Compound & Symmetry & Theory & Linear dichroism in C K-edge XAS [Mb] & Energy of the first C K-edge peak below the conduction band minimum (BSE) [eV] \\
\hline
rhombohedral tetraaluminium tricarbide & R-3m, no. 166 & BSE on r2SCAN & 0.94 & -3.5 \\
6H-SiC & P63mc & BSE on r2SCAN & 0.80 & -2.8 \\
K2Cd(CO3)2 & R-3m & BSE on r2SCAN & 25.40 & 3.9 \\
monoclinic C2F6 (R-116) & C2/m, no. 12 & BSE on r2SCAN & 25.40 & 6.9 \\
Nd2CF2 & P-3m1 & BSE on r2SCAN & 1.40 & -2.4 \\
Bi2O2(C4O4) & C2/m & BSE on r2SCAN & 17.00 & 3.6 \\